DFT results

formula; symmetry; theory; result
MoVSe4; Pc; PBEsol; net magnetization 0.16 μ_B/atom
ordered ZnS0.5Se0.5; R3m; Stillinger-Weber (force field); total-energy difference E − E_P3m1 1.48 meV per atom
Na2YS2F; Cmmm; PBEsol; me* 0.40 m_0
BAlSbAs; Cm; PBEsol; mean atomic volume 20.5 Å³ per atom